DFT results

[HSE] V_O + 2 H near the a-HfO2/a-In2O3 interface, in the amorphous HfO2, 5.4 Å away from interface 1 (remark: one site in one model; a nearby site is lower; a lower state of another sort isn't counted; a lower structure may be missing; not checked against measurements): passivation energy gain relative to 2 free H atoms (positive = bound), for charge +2 both with and without the added atoms = 5.17 eV